First-principles data

compound & symmetry & theory & result \\
\hline
monoclinic Al3B4NdO12 & C2/c & r2SCAN meta-GGA & density of states effective mass for electrons 3.0 m0; conduction band effective density of states N$_c$ at 300 K 1.3e+20 cm^-3; ΔE to next CB 0.43 eV; effective mass (holes) 5.0 m0; valence band DOS mass 5.9 m0; effective DOS N$_v$ (T = 300 K) 3.6e+20 cm^-3 \\
Ni(BrO4)2·6H2O & P-3 & r2SCAN+rVV10 & density of states effective mass for electrons 0.72 m0; conduction band effective density of states N$_c$ at 300 K 1.5e+19 cm^-3; energy offset of the next same-spin conduction band 0.79 eV; energy distance to the bottom of the conduction band of opposite spin 0.01 eV; valence band DOS mass 29 m0; effective DOS N$_v$ (T = 300 K) 4e+21 cm^-3 \\
CoCd$_2$PbF$_8$ & P2/m & r2SCAN+U & density of states effective mass for electrons 2.0 m0; conduction band effective density of states N$_c$ at 300 K 7e+19 cm^-3; energy offset of the next same-spin conduction band 0.51 eV; effective mass (holes) 3.4 m0; valence band DOS mass 3.3 m0; effective DOS N$_v$ (T = 300 K) 1.5e+20 cm^-3 \\
CsCuHgS2 & P2/c & r2SCAN+rVV10 & density of states effective mass for electrons 0.96 m0; conduction band effective density of states N$_c$ at 300 K 2.4e+19 cm^-3; ΔE to next CB 0.02 eV; effective mass (holes) 1.4 m0; valence band DOS mass 1.8 m0; effective DOS N$_v$ (T = 300 K) 6.3e+19 cm^-3 \\
Na5PaO5 & C2/m & r2SCAN meta-GGA & density of states effective mass for electrons 0.70 m0; conduction band effective density of states N$_c$ at 300 K 1.5e+19 cm^-3; ΔE to next CB 0.84 eV; effective mass (holes) 3.1 m0; valence band DOS mass 4.0 m0; effective DOS N$_v$ (T = 300 K) 2e+20 cm^-3 \\
C$_{15}$H$_{17}$Cl$_2$NO & Cc & r2SCAN+rVV10 & density of states effective mass for electrons 2.1 m0; conduction band effective density of states N$_c$ at 300 K 7.5e+19 cm^-3; ΔE to next CB 0.29 eV; effective mass (holes) 24 m0; valence band DOS mass 12 m0; effective DOS N$_v$ (T = 300 K) 1.1e+21 cm^-3 \\
BeGeSb$_2$ & I$\bar{4}$2d & r2SCAN+rVV10 & density of states effective mass for electrons 0.45 m0; conduction band effective density of states N$_c$ at 300 K 7.7e+18 cm^-3; ΔE to next CB 0.00 eV; effective mass (holes) 0.24 m0; valence band DOS mass 0.65 m0; effective DOS N$_v$ (T = 300 K) 1.3e+19 cm^-3 \\
C$_{19}$H$_{18}$ClNO & P$\bar{1}$ & r2SCAN+rVV10 & density of states effective mass for electrons 9.5 m0; conduction band effective density of states N$_c$ at 300 K 7.4e+20 cm^-3; ΔE to next CB 0.02 eV; effective mass (holes) 8.7 m0; valence band DOS mass 6.4 m0; effective DOS N$_v$ (T = 300 K) 4.1e+20 cm^-3 \\
MoGa$_2$InO$_6$ & C2/c & r2SCAN+U & density of states effective mass for electrons 0.33 m0; conduction band effective density of states N$_c$ at 300 K 4.8e+18 cm^-3; energy offset of the next same-spin conduction band 2.09 eV; effective mass (holes) 3.3 m0; valence band DOS mass 3.9 m0; effective DOS N$_v$ (T = 300 K) 1.9e+20 cm^-3 \\
Ag$_2$Cs$_3$F$_9$ & P$\bar{3}$m1 & r2SCAN meta-GGA & density of states effective mass for electrons 7.9 m0; conduction band effective density of states N$_c$ at 300 K 5.6e+20 cm^-3; energy offset of the next same-spin conduction band 0.17 eV; effective mass (holes) 9.2 m0; valence band DOS mass 11 m0; effective DOS N$_v$ (T = 300 K) 9.7e+20 cm^-3 \\
C14H12BrF3O2 & P21 & r2SCAN+rVV10 & density of states effective mass for electrons 6.2 m0; conduction band effective density of states N$_c$ at 300 K 3.9e+20 cm^-3; ΔE to next CB 0.03 eV; effective mass (holes) 36 m0; valence band DOS mass 20 m0; effective DOS N$_v$ (T = 300 K) 2.3e+21 cm^-3 \\
stannite-type SnCdCu$_2$Te$_4$ & - & r2SCAN+rVV10 & density of states effective mass for electrons 0.28 m0; conduction band effective density of states N$_c$ at 300 K 3.8e+18 cm^-3; ΔE to next CB 1.49 eV; effective mass (holes) 0.54 m0; valence band DOS mass 1.3 m0; effective DOS N$_v$ (T = 300 K) 3.6e+19 cm^-3 \\